Computed values

WC run on niobium monophosphide in No. 194, initial structure: wurtzite (remark: doubtful: it includes the strain energy of another functional's geometry) finished: energy relative to the I41md phase = 501.4 meV/atom
WC run on anti-NiAs-type niobium(III) nitride (remark: doubtful: it includes the strain energy of another functional's geometry) finished: energy relative to the I41md phase = 121.3 meV/atom
MACE-MPA-0 (machine-learned potential) run on tantalum monoarsenide in No. 186 finished: energy relative to the I41md phase = 587.3 meV/atom